1. CH2NH/Ir(111) adsorption system: r²SCAN+rVV10//rev-vdW-DF2 (remark: the same calculation in rev-vdW-DF2 missed its lab check) adsorbate binding energy (negative = attractive) -2.17 eV, formation energy taking CH4(g), NH3(g) and H2(g) as reference states 0.51 eV
2. BuSH adsorbed on Si(100)-(2×1), with one OH and one H on each dimer, and every OH on the same side of the row, coverage 0.85 per nm², intact: RPBE-D3//r²SCAN+rVV10 (remark: not checked against measurements) electronic adsorption energy ΔE_ads, exothermic negative -0.62 eV
3. RhCp(CO)2 adsorbed on Rh(111) precovered with 3.8 NH per nm², supercell area of 1.57 nm²: r²SCAN+rVV10//rev-vdW-DF2 (remark: the same calculation in rev-vdW-DF2 missed its lab check on clean surfaces; the slab's lower magnetic state isn't used) adsorbate binding energy (negative = attractive) -3.35 eV
4. H2(ads) on β-Si3N4(0001), surface termination 6.0 OH/nm² + 6.0 NH/nm², molecularly adsorbed at 0.67 per nm²: rev-vdW-DF2//r²SCAN+rVV10 (remark: not checked against measurements; the surface is metastable, as it has a lower form) electronic adsorption energy ΔE_ads, exothermic negative -0.07 eV